Calculations on CaIrCoSi2 (100) (I-4m2) (d_slab = 7.9 Å) with PET-OMat-S (machine-learned potential) yield a surface energy γ of 1.73 J/m^2.

With DFT (r2SCAN), we obtain for an Au-on-Y substitution in Y2C3N6 (P-1) (1 of 6 replaced) a unit-cell parameter a of 3.829 Å, a b-axis lattice constant of 5.264 Å, a c of 7.357 Å, an average distance from the dopant site to its 7 nearest neighbors of 2.416 Å and a ΔV/V (per-atom volumes) of 1.222 %.

With DFT (r2SCAN), we obtain for W substituting for Al in Ti3AlC (R-3m) (1 in 7) a unit-cell parameter a of 5.898 Å, a c of 7.228 Å, an average distance from the dopant site to its 12 nearest neighbors of 2.905 Å and a ΔV/V (per-atom volumes) of 0.333 %.

Calculations on CdZn2SSe2 (100) (I-4m2) (d_slab = 8.0 Å) with HISS yield a calculated direct gap E_g,dir of 2.967 eV.